Computed values

With harmonic transition-state theory on r2SCAN+rVV10//rev-vdW-DF2, we obtain for the reaction Ru(acac)2(CO)2* → Ru(acac)2(CO)* + CO* on Ru(0001) (acac: acetylacetonate) (remark: the same calculation in rev-vdW-DF2 missed its lab check on barriers) a log₁₀ of the forward rate constant kf (s⁻¹) at 200 °C of 9.8, a log₁₀ of the forward rate constant kf (s⁻¹) at 300 °C of 10.4, a log₁₀ of the forward rate constant kf (s⁻¹) at 400 °C of 10.8, a lg(k_rev/s⁻¹) at 300 °C, site-normalised, unit coverages of -4.0 and a log10 of the reaction probability per gas-surface collision at 300 °C of 0.0.
Calculations on CHCHCC* dissociation into C2H2* and C2* on Mo(111) with harmonic transition-state theory on RPBE//rev-vdW-DF2 yield a log₁₀ of the forward rate constant kf (s⁻¹) at 200 °C of 7.3, a log₁₀ of the forward rate constant kf (s⁻¹) at 300 °C of 8.3, a log₁₀ of the forward rate constant kf (s⁻¹) at 400 °C of 9.0 and a lg(k_rev/s⁻¹) at 300 °C, site-normalised, unit coverages of 3.3.